[RPBE on r²SCAN geometries] AlN (P6_3mc), recoiling N atom, hexagonal wurtzite lattice, struck atom bound to 4 aluminum atoms, cell of 192 atoms at 0 K, a single 20.6 eV recoil in the [-1 0.57 0.43 0.55] direction, 33° from heading straight for a bonded atom, initial line of flight missing the aluminum atom 1.6 Å ahead by 1.0 Å (remark: not checked against measurements): energy stored in the relaxed damage = 9.15 eV
[r²SCAN] SiC (P6_3mc), recoiling Si atom, 4H polytype, PKA on one of the inequivalent sites with 4 C nearest neighbors, 192-atom supercell at 0 K, recoil toward a bonded neighbor about 3° off that bond axis, 3° from the closest bond direction, 109° from the c axis, impact parameter 0.1 Å with the C atom 1.9 Å ahead, single trajectory at a PKA energy of 22.6 eV (remark: not checked against measurements): energy stored in the relaxed damage = 6.51 eV
[r²SCAN] Si3N4, recoiling Si atom, β-Si3N4 structure, PKA coordinated by 4 N, 182-atom supercell, 0 K, recoil direction ~3° from [10-10] and 51° from the direction to a bonded neighbor, impact parameter 1.1 Å with the Si atom 2.8 Å ahead, single trajectory at a PKA energy of 35.7 eV (remark: not checked against measurements): energy stored in the relaxed damage = 13.80 eV